Computed values

a-SiO2 with an OH site density of 4.1 sites/nm², (cyclopentadienyl)trimethoxohafnium adsorbed on a full inhibitor layer of bis(dimethylamino)dimethylsilane (bound by SiMe2(NMe2)2 + H* → SiC4H12N* + C2H7N; 2.1 per nm²), less one molecule per cell,, 1.45 nm² cell by transition-state theory on optB88-vdW//r2SCAN+rVV10 (remark: not checked against measurements; one patch of a glass that a learned potential made; the reference layer relaxed to a lower form; the slab has a lower form; with estimated vibrations) → k_B T² d ln k_des/dT for molecular desorption at 250 °C 1.04 eV, decadic logarithm of the molecular desorption rate constant in s⁻¹ at 150 °C 5.9, decadic logarithm of the molecular desorption rate constant in s⁻¹ at 250 °C 8.3, decadic logarithm of the molecular desorption rate constant in s⁻¹ at 350 °C 9.9
clean Ru(0001), pentakis(dimethylamido)tantalum adsorbed on a full inhibitor layer of (dimethylamino)trimethylsilane (bound by SiMe3(NMe2) → SiC5H14N* + ½ H2; 1.9 per nm²), less one molecule per cell,, 1.57 nm² cell by transition-state theory on rev-vdW-DF2//r2SCAN+rVV10 (remark: not checked against measurements; with estimated vibrations) → k_B T² d ln k_des/dT for molecular desorption at 250 °C 1.05 eV, decadic logarithm of the molecular desorption rate constant in s⁻¹ at 150 °C 7.1, decadic logarithm of the molecular desorption rate constant in s⁻¹ at 250 °C 9.5, decadic logarithm of the molecular desorption rate constant in s⁻¹ at 350 °C 11.1
non-crystalline Si3N4 with areal densities of 4.3 F and 4.3 NH per square nanometre, tetrakis(dimethylamido)hafnium adsorbed, 1.16 nm² cell by transition-state theory on r2SCAN+rVV10 (remark: not checked against measurements; one patch of a glass that a learned potential made; the slab has a lower form) → k_B T² d ln k_des/dT for molecular desorption at 250 °C 1.24 eV, log10 of the frequency factor for molecular desorption in s⁻¹ at 250 °C 21.9, decadic logarithm of the molecular desorption rate constant in s⁻¹ at 150 °C 7.1, decadic logarithm of the molecular desorption rate constant in s⁻¹ at 250 °C 10.0, decadic logarithm of the molecular desorption rate constant in s⁻¹ at 350 °C 11.9
clean W(110), (cyclopentadienyl)trimethoxohafnium adsorbed on a full inhibitor layer of aniline (bound by aniline → C6H6N* + ½ H2; 2.0 per nm²), less one molecule per cell,, 1.48 nm² cell by transition-state theory on r2SCAN+rVV10 (remark: not checked against measurements; with estimated vibrations) → k_B T² d ln k_des/dT for molecular desorption at 250 °C 3.21 eV, log10 of the frequency factor for molecular desorption in s⁻¹ at 250 °C 24.4, decadic logarithm of the molecular desorption rate constant in s⁻¹ at 150 °C -13.9, decadic logarithm of the molecular desorption rate constant in s⁻¹ at 250 °C -6.6, decadic logarithm of the molecular desorption rate constant in s⁻¹ at 350 °C -1.6
bare TiSi2(001) in the C54 phase, tetrakis(dimethylamido)hafnium adsorbed on a full inhibitor layer of bis(dimethylamino)dimethylsilane (bound by SiMe2(NMe2)2 → SiC4H12N* + C2H6N*; 1.3 per nm²), less one molecule per cell,, 1.57 nm² cell by transition-state theory on r2SCAN+rVV10 (remark: not checked against measurements; the slab has a lower form; with estimated vibrations) → k_B T² d ln k_des/dT for molecular desorption at 250 °C 3.14 eV, log10 of the frequency factor for molecular desorption in s⁻¹ at 250 °C 24.1, decadic logarithm of the molecular desorption rate constant in s⁻¹ at 150 °C -13.3, decadic logarithm of the molecular desorption rate constant in s⁻¹ at 250 °C -6.1, decadic logarithm of the molecular desorption rate constant in s⁻¹ at 350 °C -1.3
a-Al2O3 with an OH site density of 7.2 sites/nm², MoOF4 adsorbed, 1.11 nm² cell by transition-state theory on rev-vdW-DF2//r2SCAN+rVV10 (remark: not checked against measurements; one patch of a glass that a learned potential made; the reference surface relaxed to a lower form; the slab has a lower form) → k_B T² d ln k_des/dT for molecular desorption at 250 °C 1.63 eV, decadic logarithm of the molecular desorption rate constant in s⁻¹ at 150 °C -1.9, decadic logarithm of the molecular desorption rate constant in s⁻¹ at 250 °C 1.8, decadic logarithm of the molecular desorption rate constant in s⁻¹ at 350 °C 4.3, decadic logarithm of the molecular desorption rate constant in s⁻¹ at 450 °C 6.1
a-Ta2O5 with an OH site density of 4.7 sites/nm², HfCl4 adsorbed on a full inhibitor layer of acetylacetone (enol) (bound by Hacac + OH* → C5H7O2* + H2O; 3.1 per nm²), less one molecule per cell,, 1.27 nm² cell by transition-state theory on ωB97M-V//r2SCAN+rVV10 (remark: not checked against measurements; one patch of a glass that a learned potential made; the slab has a lower form; with estimated vibrations) → k_B T² d ln k_des/dT for molecular desorption at 250 °C 2.71 eV, decadic logarithm of the molecular desorption rate constant in s⁻¹ at 150 °C -14.9, decadic logarithm of the molecular desorption rate constant in s⁻¹ at 250 °C -8.7, decadic logarithm of the molecular desorption rate constant in s⁻¹ at 350 °C -4.5
amorphous HfO2 with 6.7 OH per nm², methoxo(methyl)bis(methylcyclopentadienyl)hafnium adsorbed on a full inhibitor layer of trimethoxy(propyl)silane (bound by Si(nPr)(OMe)3 + H* → SiC5H13O2* + CH4O; 2.5 per nm²), less one molecule per cell,, 1.19 nm² cell by transition-state theory on rev-vdW-DF2//r2SCAN+rVV10 (remark: not checked against measurements; one patch of a glass that a learned potential made; with estimated vibrations) → k_B T² d ln k_des/dT for molecular desorption at 250 °C 0.86 eV, decadic logarithm of the molecular desorption rate constant in s⁻¹ at 150 °C 8.5, decadic logarithm of the molecular desorption rate constant in s⁻¹ at 250 °C 10.5, decadic logarithm of the molecular desorption rate constant in s⁻¹ at 350 °C 11.8
(3 NH2 + 1 NH3) per 4 top Al atoms on AlN(0001), bis(cyclopentadienyl)ruthenium adsorbed, 1.00 nm² cell by transition-state theory on r2SCAN+rVV10 (remark: not checked against measurements; the polar slab has an unscreened field) → k_B T² d ln k_des/dT for molecular desorption at 250 °C 0.45 eV, log10 of the frequency factor for molecular desorption in s⁻¹ at 250 °C 16.2, decadic logarithm of the molecular desorption rate constant in s⁻¹ at 150 °C 10.8, decadic logarithm of the molecular desorption rate constant in s⁻¹ at 250 °C 11.9, decadic logarithm of the molecular desorption rate constant in s⁻¹ at 350 °C 12.6, decadic logarithm of the molecular desorption rate constant in s⁻¹ at 450 °C 13.0
clean Mo(110), tricarbonyl(trimethylenemethane)ruthenium adsorbed on a full inhibitor layer of acetic acid (bound by AcOH → C2H3O* + O* + ½ H2; 3.9 per nm²), less one molecule per cell,, 1.54 nm² cell by transition-state theory on optB88-vdW//r2SCAN+rVV10 (remark: not checked against measurements; it binds more strongly between the inhibitors; rates may be too high at low temperature; with estimated vibrations) → k_B T² d ln k_des/dT for molecular desorption at 250 °C 0.74 eV, decadic logarithm of the molecular desorption rate constant in s⁻¹ at 150 °C 11.2, decadic logarithm of the molecular desorption rate constant in s⁻¹ at 250 °C 12.9
bare TiN(100), tricarbonyl(trimethylenemethane)ruthenium adsorbed on a full inhibitor layer of butanal (bound by butanal → C4H7O* + ½ H2; 5.6 per nm²), less one molecule per cell,, 1.78 nm² cell by transition-state theory on r2SCAN+rVV10 (remark: not checked against measurements; with estimated vibrations) → k_B T² d ln k_des/dT for molecular desorption at 250 °C 0.47 eV, log10 of the frequency factor for molecular desorption in s⁻¹ at 250 °C 17.6, decadic logarithm of the molecular desorption rate constant in s⁻¹ at 150 °C 11.9, decadic logarithm of the molecular desorption rate constant in s⁻¹ at 250 °C 13.0
hydroxylated m-ZrO2(-111) with 4.5 × 10¹⁴ bridging OH/cm², butylphosphonic acid adsorbed, 1.33 nm² cell by transition-state theory on HSE06-D3(BJ)//r2SCAN+rVV10 (remark: not checked against measurements; includes a rearrangement of the surface) → k_B T² d ln k_des/dT for molecular desorption at 250 °C 2.68 eV, decadic logarithm of the molecular desorption rate constant in s⁻¹ at 150 °C -11.5, decadic logarithm of the molecular desorption rate constant in s⁻¹ at 250 °C -5.4, decadic logarithm of the molecular desorption rate constant in s⁻¹ at 350 °C -1.2, decadic logarithm of the molecular desorption rate constant in s⁻¹ at 450 °C 1.7